DFT results

* MoSe2/Mo0.25W0.75S2 bilayer: HSE06 with r2SCAN's spin-orbit shift computed lower sheet's gap 2.05 eV, computed upper sheet's gap 1.79 eV